Y2CoGa3 (Cm) was studied in PET-OMat-S (machine-learned potential), where its shear modulus (Hill average) equals 36.00 GPa, its Young's modulus (Hill average) equals 93.82 GPa, its Poisson's ratio (Hill average) equals 0.303, its longitudinal speed of sound in a polycrystal equals 4.467 km/s, its transverse speed of sound in a polycrystal equals 2.374 km/s and its elastic Debye temperature equals 294.3 K. Within MACE-MPA-0 (machine-learned potential), orthorhombic InMn₃Ti₆Tl₂ (No. 65) is found to have a shear modulus (Hill average) of 28.34 GPa, a Young's modulus (Hill average) of 77.26 GPa, a highest zone-centre vibration of the computed cell of 222.4 cm⁻¹, an energy of mixing from Ti2MnIn and Ti2MnTl in the P4/mmm structure of 2.286 meV/atom, a Poisson's ratio (Hill average) of 0.363 and a longitudinal speed of sound in a polycrystal of 4.015 km/s. Within PET-OMAD-S (machine-learned potential), monoclinic Al₂As₄Ba₂Mg (No. 12) is found to have a shear modulus (Hill average) of 25.14 GPa, a Young's modulus (Hill average) of 63.67 GPa, a Poisson's ratio (Hill average) of 0.266, a longitudinal speed of sound in a polycrystal of 4.040 km/s, a transverse speed of sound in a polycrystal of 2.280 km/s and an elastic Debye temperature of 258.6 K. cubic AlScYZn (No. 216) was studied in SevenNet-0 (machine-learned potential), where its shear modulus (Hill average) equals 17.43 GPa, its Young's modulus (Hill average) equals 48.17 GPa, its elastic constant C11 equals 81.50 GPa, its elastic constant C12 equals 60.90 GPa, its elastic constant C44 equals 24.81 GPa and its Poisson's ratio (Hill average) equals 0.382.